Calculated properties

Within GGA-PBEsol, ScInO3 (R3c) is found to have a Hill-averaged shear modulus GH of 70.33 GPa, a VRH Young's modulus of 186.1 GPa, a second-order elastic constant C11 of 293.9 GPa, a second-order elastic constant C12 of 153.8 GPa and a second-order elastic constant C13 of 119.0 GPa.

Within PET-OMat-S (machine-learned potential), Sn3Ge2Si (Imm2) is found to have a Hill-averaged shear modulus GH of 31.40 GPa and a VRH Young's modulus of 77.10 GPa.

Within GGA-PBE, Pb2ZrHfO6 (P4/mmm) (same cell size and shape as Pb2ZrTiO6) is found to have a Hill-averaged shear modulus GH of 96.69 GPa, a VRH Young's modulus of 252.4 GPa, a second-order elastic constant C11 of 343.2 GPa, a second-order elastic constant C12 of 200.1 GPa and a second-order elastic constant C13 of 115.7 GPa.

Within PET-OMat-S (machine-learned potential), HfMoO4 (P21) is found to have a Hill-averaged shear modulus GH of 97.05 GPa, a VRH Young's modulus of 253.1 GPa, a ν_VRH of 0.304, a speed of sound (longitudinal, polycrystalline) of 6.505 km s⁻¹, a polycrystalline transverse sound velocity of 3.452 km s⁻¹ and a Debye temperature derived from elastic moduli of 508.8 K.

Within SevenNet-0 (machine-learned potential), MnAgAl4 (I4/mmm) is found to have a Hill-averaged shear modulus GH of 32.72 GPa and a VRH Young's modulus of 89.90 GPa.

NaCl-type CuCl was studied in GFN1-xTB (tight binding), where its Hill-averaged shear modulus GH equals 25.37 GPa, its VRH Young's modulus equals 69.22 GPa, its second-order elastic constant C11 equals 140.4 GPa, its second-order elastic constant C12 equals 57.28 GPa and its second-order elastic constant C44 equals 18.03 GPa. As measured, CuCl (F-43m) has a shear modulus of 8.9 GPa and a Young's modulus of 24.8 GPa.

ordered Ga0.5Al0.5P (P-4m2) was studied in DFT-LDA, where its Hill-averaged shear modulus GH equals 49.81 GPa, its VRH Young's modulus equals 126.4 GPa, its second-order elastic constant C11 equals 167.4 GPa, its second-order elastic constant C12 equals 38.35 GPa and its second-order elastic constant C13 equals 68.22 GPa.

Within SevenNet-l3i5 (machine-learned potential), TaRePb2Si2 (C2/m) is found to have a Hill-averaged shear modulus GH of 40.75 GPa, a VRH Young's modulus of 110.6 GPa, a ν_VRH of 0.357, a speed of sound (longitudinal, polycrystalline) of 3.795 km s⁻¹, a polycrystalline transverse sound velocity of 1.790 km s⁻¹ and a Debye temperature derived from elastic moduli of 227.9 K.

Within PET-MAD-S 1.6 (machine-learned potential), ZnLa4HgSe8 (I-4) is found to have a Hill-averaged shear modulus GH of 16.45 GPa, a VRH Young's modulus of 43.93 GPa, a second-order elastic constant C11 of 71.92 GPa, a second-order elastic constant C12 of 21.28 GPa, a second-order elastic constant C13 of 35.71 GPa and a second-order elastic constant C33 of 73.87 GPa.

Within MACE-MPA-0 (machine-learned potential), ordered Hg0.2Zn0.8S (I-4m2) is found to have a Hill-averaged shear modulus GH of 26.98 GPa, a VRH Young's modulus of 71.20 GPa, a second-order elastic constant C11 of 110.5 GPa, a second-order elastic constant C12 of 28.77 GPa, a second-order elastic constant C13 of 56.02 GPa and a second-order elastic constant C33 of 89.51 GPa.

SnTe (P63/mmc) (initial structure: NiAs type) was studied in PET-OMAD-S (machine-learned potential), where its Hill-averaged shear modulus GH equals 11.99 GPa, its VRH Young's modulus equals 32.52 GPa, its relative energy (rocksalt phase = 0) equals 60.74 meV atom⁻¹, its ν_VRH equals 0.356, its speed of sound (longitudinal, polycrystalline) equals 2.882 km s⁻¹ and its polycrystalline transverse sound velocity equals 1.361 km s⁻¹. Experiment gives SnTe (Fm-3m) a shear modulus of 19.7 GPa (ultrasonic pulse echo), a Young's modulus of 51.2 GPa (ultrasonic pulse echo), a Poisson's ratio of 0.3 (ultrasonic pulse echo), a longitudinal speed of sound of 3005 m/s and a transverse speed of sound of 1838 m/s.

Within PET-OMat-S (machine-learned potential), In5GaSb6 (P3m1) is found to have a Hill-averaged shear modulus GH of 19.05 GPa, a VRH Young's modulus of 49.18 GPa, a second-order elastic constant C11 of 65.01 GPa, a second-order elastic constant C12 of 28.76 GPa, a second-order elastic constant C13 of 21.54 GPa and a second-order elastic constant C33 of 79.46 GPa.

Within MACE-MPA-0 (machine-learned potential), Cu4InGa3O8 (C2/m) is found to have a Hill-averaged shear modulus GH of 45.26 GPa, a VRH Young's modulus of 121.4 GPa, a ν_VRH of 0.341, a speed of sound (longitudinal, polycrystalline) of 5.596 km s⁻¹, a polycrystalline transverse sound velocity of 2.748 km s⁻¹ and a Debye temperature derived from elastic moduli of 398.8 K.

Ba2CaSn3O9 (Cmmm) was studied in rigid-ion Morse (force field), where its Hill-averaged shear modulus GH equals 89.85 GPa, its VRH Young's modulus equals 225.9 GPa, its ν_VRH equals 0.257, its speed of sound (longitudinal, polycrystalline) equals 6.455 km s⁻¹, its polycrystalline transverse sound velocity equals 3.690 km s⁻¹ and its Debye temperature derived from elastic moduli equals 510.5 K.

Within MACE-MPA-0 (machine-learned potential), Al3PAsSb (P3m1) is found to have a Hill-averaged shear modulus GH of 31.43 GPa, a VRH Young's modulus of 82.34 GPa, a second-order elastic constant C11 of 118.8 GPa, a second-order elastic constant C12 of 49.20 GPa, a second-order elastic constant C13 of 45.55 GPa and a second-order elastic constant C33 of 131.6 GPa.

Within PET-OMat-S (machine-learned potential), Li4AgCl5 (Immm) is found to have a Hill-averaged shear modulus GH of 15.67 GPa, a VRH Young's modulus of 40.56 GPa, a ν_VRH of 0.294, a speed of sound (longitudinal, polycrystalline) of 4.355 km s⁻¹, a polycrystalline transverse sound velocity of 2.352 km s⁻¹ and a Debye temperature derived from elastic moduli of 296.4 K.